{"formula": "an N vacancy near the interface of Si3N4 on GaN(1-100)", "case": "3.4 Å into the GaN from interface 2, at a site bonded to 4 Ga", "xc": "HSE06 hybrid DFT", "remark": "one site in one model; this method missed its lab check", "ε_vert(0→-1) − E_VBM(GaN) [eV]": 3.70, "energy gained by relaxing the defect in charge state -1 from the geometry of charge state 0 [eV]": 0.74, "ε_vert(-1→0) − E_VBM(GaN) [eV]": 2.20, "energy gained by relaxing the defect in charge state 0 from the geometry of charge state -1 [eV]": 0.76, "configuration coordinate displacement ΔQ for the 0/-1 transition [amu^½ Å]": 3.0}
{"formula": "B(NH2)2–NHB(NH2)2 cluster model of boron nitride with its B–N bond cleaved by HF in aqueous solution", "case": "3 further explicit waters, etchant at 1 mol/L, associative path", "xc": "ωB97M-V/C-PCM//B3LYP-D4", "remark": "this method missed its lab check; probably overstates the barrier, as another protonated group would leave first", "Gibbs free energy barrier at 25 °C (largest rise from the reactants or any preceding minimum) [kJ mol⁻¹]": 50.2, "log10 of the Eyring rate constant per bond (s⁻¹) at 25 °C and 1 M etchant": 4.0}
{"formula": "4H-carborundum", "case": "defect pair of a vanadium substitutional on Si and F in an interstitial position, 4H polytype, charge -1, spin 1/2, on the hexagonal site of Si, about Cs symmetry, nucleus: V with 1 F at 1.89 Å and 4 C at 1.99 to 2.03 Å, part of the defect and with the most spin", "xc": "PBEsol on HSE06 geometries", "remark": "a mean over unlike nuclei or directions", "spin density integrated over the atom's Voronoi cell [electrons]": 0.898}
{"formula": "amorphous ternary oxide containing gallium and zinc in a mole ratio of 1 to 5", "case": "12 O atoms (those within 4 Å of the defect) at an O vacancy (charge +2; the missing O was bonded to 1 Ga and 2 Zn; nearest metals Zn at 2.0 Å, Zn at 2.7 Å, Ga at 2.7 Å, Zn at 2.8 Å and Zn at 3.0 Å)", "xc": "r2SCAN meta-GGA", "remark": "not checked against measurements; a learned potential made the glass; includes a lasting rearrangement of the glass; without the cell's charged background, about 0.2 eV higher per unit of positive charge", "mean initial-state ΔEB(O 1s) relative to the same atoms with no defect [eV]": 0.20}
{"formula": "the aqueous oxidation of the Si-H bond of Si-H on the dimer of a nine-atom cage cut from Si(100) and capped with H (a cluster model of silicon) by H2SO5", "case": "3 further explicit waters, etchant at 1 mol/L, its parts already together, one-step oxidation", "xc": "LC-ωPBE-D3(BJ)/SMD//B3LYP-D4", "remark": "this method missed its lab check; the change with temperature is unreliable; B3LYP-D4 and ωB97M-V disagree, so the saddle may be misplaced", "log₁₀(k_TST/s⁻¹) per bond (80 °C, [preassociated etchant] = 1 M)": -11.0, "log₁₀(k_TST/s⁻¹) per bond (130 °C, [preassociated etchant] = 1 M)": -9.1}
{"formula": "amorphous ternary oxide containing indium and zinc in a mole ratio of 1 to 5", "case": "O atom (bonded to 1 In and 3 Zn; 3.61 Å from the defect) at interstitial H (charge -1; as a hydroxyl; nearest metals Zn at 2.4 Å, Zn at 2.4 Å, Zn at 2.7 Å, Zn at 2.7 Å and Zn at 3.0 Å)", "xc": "r2SCAN meta-GGA", "remark": "such values missed their lab check; a learned potential made the glass; it may ionize in a larger cell; metals trap two of the electrons, and in HSE06 such forms are almost never as stable as charge +1; includes a lasting rearrangement of the glass", "¹⁷O C_Q [MHz]": 2.68, "quadrupole asymmetry parameter η": 0.40}
{"formula": "amorphous ternary oxide containing indium and zinc in a mole ratio of 1 to 2", "case": "Zn atom (bonded to 4 O; to 5 O without the defect; 3.73 Å from the defect) at an O vacancy (charge 0; the missing O was bonded to 3 In and 2 Zn; nearest metals Zn at 1.6 Å, In at 1.9 Å, In at 2.4 Å, Zn at 2.4 Å and In at 2.7 Å)", "xc": "LAK on r2SCAN geometries", "remark": "such values missed their lab check; a learned potential made the glass; includes a lasting rearrangement of the glass", "nuclear quadrupole coupling constant C_Q of ⁶⁷Zn [MHz]": 15.6}
{"formula": "amorphous ternary oxide containing indium and zinc in a mole ratio of 1 to 3", "case": "O atom (bonded to 1 In and 3 Zn at 1.89 to 2.10 Å), defect-free, quenched sample 7", "xc": "LAK on r2SCAN geometries", "remark": "such values missed their lab check; a learned potential made the glass", "¹⁷O C_Q [MHz]": -3.68}
{"formula": "single Ca atom on S-deficient freestanding monolayer 1T-TiS2, one S atom removed from the top surface", "xc": "RPBE on r2SCAN+rVV10 geometries", "remark": "the same calculation in r2SCAN+rVV10 missed its lab check", "E_ads at the most favorable site, referenced to the isolated atom, positive for binding [eV]": 3.87, "ETS (through-sheet penetration, free atom = 0) [eV]": -1.30, "energy relative to an adatom on the pristine sheet at its deepest site [eV]": 0.26, "energy of the penetration transition state referenced to the adatom on the pristine sheet [eV]": 2.83}
{"formula": "Cl diffusion along the Σ3 (110) twist grain boundary in bcc Mo", "xc": "RPBE", "remark": "the same calculation in r2SCAN missed its lab check", "segregation energy, E_seg, with respect to the most stable bulk site in Mo (negative for attraction) [eV]": -0.53}
{"formula": "layered hexagonal (held flat) AlN with Be on 4.17% of the cation sites and Ti on 4.17% of the cation sites", "case": "stress-free, one quasi-random Al44Be2Ti2N48 cell", "xc": "r2SCAN+rVV10", "remark": "not checked against measurements", "relative energy (wurtzite phase = 0) [meV per formula unit]": 193.0}
{"formula": "Ru (elemental ruthenium)", "sg": "P63/mmc, #194", "case": "Ti-N pair (Ti on Ru's site and interstitial N), 96-site supercell", "xc": "RPBE on rescaled r2SCAN geometries", "remark": "not checked against measurements", "Eb of the most stable configuration found (Eb > 0 for attraction) [eV]": 0.851}